Computed values

## a-Al<sub>2</sub>O<sub>3</sub> with a surface OH coverage of 7.2 per nm², reaction O-[C3H9Si]* + MoO2(acac)2 → O-MoO(acac)2(O[C3H9Si])* (MoO2(acac)2 = bis(acetylacetonato)dioxomolybdenum) at a full inhibitor layer of (dimethylamino)trimethylsilane (bound by SiMe3(NMe2) + H* → SiC3H9* + C2H7N; 2.7 per nm²), 1.11 nm² surface unit cell, gas-phase pressure of 10 Pa
transition-state theory on ωB97M-V//r2SCAN+rVV10 results
remark: not checked against measurements; one patch of a glass that a learned potential made; the slab has a lower form; with estimated vibrations
log10 k<sub>fwd</sub> (k<sub>fwd</sub> in s⁻¹, adsorbed reactant) at 250 °C: -7.5

## a-HfO<sub>2</sub> with a surface OH coverage of 6.7 per nm², reaction O-H* + HfCp(OMe)3 → O-Hf(OMe)3* + CpH (HfCp(OMe)3 = (cyclopentadienyl)trimethoxohafnium) at a full inhibitor layer of aniline (bound by aniline + OH* → C6H6N* + H2O; 4.2 per nm²), 1.19 nm² surface unit cell, gas-phase pressure of 10 Pa
transition-state theory on rev-vdW-DF2//r2SCAN+rVV10 results
remark: not checked against measurements; from a constrained structure, not a true saddle; one patch of a glass that a learned potential made; with estimated vibrations
log10 k<sub>fwd</sub> (k<sub>fwd</sub> in s⁻¹, adsorbed reactant) at 250 °C: -27.8